Calculated properties

| formula | space group | system | theory | remark | result |
|---|---|---|---|---|---|
| Ni$_{4}$MgS$_{6}$ | R-3 | - | PET-OMat-S (machine-learned potential) | - | lowest optical-branch frequency at the BZ center (negative for an imaginary mode) 109.3 cm⁻¹ |
| AlB2-type MoB$_{2}$ | - | - | r2SCAN meta-GGA | - | elastic tensor component C$_{13}$ 235.2 GPa; elastic tensor component C$_{33}$ 397.1 GPa; elastic tensor component C$_{44}$ 152.5 GPa; Poisson's ratio (Voigt–Reuss–Hill average) 0.271; longitudinal sound velocity v$_{l}$ (polycrystalline) 8.523 km s⁻¹; transverse sound velocity v$_{t}$ of the polycrystalline aggregate 4.779 km s⁻¹ |
| ordered SnZr$_{0.5}$Ti$_{0.5}$O$_{3}$ | Amm2 | - | SevenNet-l3i5 (machine-learned potential) | without LO-TO splitting | ω$_{max}$(Γ) 833 cm⁻¹ |
| C$_{3}$Si | P-4m2 | +1% biaxial strain in the (001) plane | RPBE | - | volume per atom 8 Å3/atom |